delafossite CuInO2, +2.25% (11-20) biaxial strain, out-of-plane dimension fixed
functional: PBE
ΔE vs. the undeformed cell: 13.86 meV per atom
mean in-plane normal stress in the tension-positive convention: 6.399 GPa

Li2NbO6Ta (R-3), uniaxially strained by -0.5% along [11-20]
functional: PBEsol
ΔE vs. the undeformed cell: 0.249 meV per atom
σ (uniaxial, tension positive): -1.100 GPa